Computed values

HSE run on ZrPtY2O6 (Cm) finished: theoretical least direct gap = 3.42 eV, theoretical band gap with spin-orbit coupling = 3.08 eV
r²SCAN+U run on vanadium monoxide (Cmcm) finished: formation energy = -2.1 eV per atom; vs observed: VO (face-centred cubic, Fm-3m): formation enthalpy = -2.238 eV/atom (298 K)
r²SCAN+rVV10 run on WTaAlO7 (C2), no spin finished: theoretical band gap = 2.1 eV
r²SCANh run on W2Mg3H18 (R-3c) finished: magnetic moment = 0.0 μB per atom
r²SCAN run on ScAlB2O6 (R-3) finished: theoretical band gap = 5.0 eV
GGA-PBEsol run on RbRh2F6 (Fd-3m) finished: magnetic moment = 0.1 μB per atom
r²SCAN run on VCr4CuOS7 (R3m) finished: magnetic moment = 1.0 μB per atom
r²SCAN run on omega-phase titanium finished: formation energy = 0.0 eV per atom